Computed values

4H-SiC (P6$_{3}$mc), As incorporated on the Si sublattice paired with Ti incorporated on the Si sublattice (AsSi–TiSi) by DFT-HSE06 => (+1/0) CTL above the VBM 2.48 eV, (+1/0) CTL below the CBM 0.66 eV